According to DFT-r2SCAN, hexagonal HfZr₂ (No. 191) has a formation energy of -0.04 eV per atom.
At the DFT-HSE06 level, rhombohedral B₂Cs₂O₆Zr (No. 166) shows a formation energy of -2.71 eV per atom.